compound; symmetry; case; experimental value; theory; remark; theoretical band gap [eV]
Zr4Pt4Si3Ge; Pm; -; -; hybrid DFT (HSE06); -; 0.0
hexagonal CuAu5; No. 189; -; -; HSEsol; -; 0.0
tetragonal Cu2Ag3; No. 123; -; -; HISS; -; 0.0
orthorhombic CN; No. 58; -; -; HSEsol; -; 5.2
hexagonal Hf3N; No. 182; -; -; HSE12; -; 0.0
orthorhombic Au5LuY2; No. 38; -; -; OFR2; -; 0.0
(001) tetragonal ZrMgSb surface; No. 139; 22.1 Å film; -; HSE12s+SOC; -; 0.0
(10-10) trigonal Pd3Sc2Mg surface; No. 164; 11.9 Å film; -; vdW-DF3-opt1; -; 0.0
(110) monoclinic IrCaB surface; No. 12; 10.9 Å film; -; hybrid DFT (HSE06); -; 0.0
TbPt2In; P63/mmc; -; -; hybrid DFT (HSE06); -; 0.0
monoclinic Pd3V2; No. 11; -; -; hybrid DFT (HSE06); -; 0.0
(001) orthorhombic Al2Pd8Hf surface; No. 71; 18.2 Å film; -; DFT-PBEsol; -; 0.0
monoclinic Au2ClF3; No. 5; -; -; HSE06+D3(BJ); doubtful; 0.4
orthorhombic ZrSeS; No. 74; -; ZrSeS (P-3m1): band gap = 1.46 eV (single crystal, n-type, approximate); hybrid DFT (HSE06); -; 0.7
MgAg3; P63/mmc; -; -; DFT (r2SCAN); -; 0.0
Cu2ZnBr4; I-42m; (101) surface, 10.0 Å film; -; hybrid DFT (HSE06); -; 3.3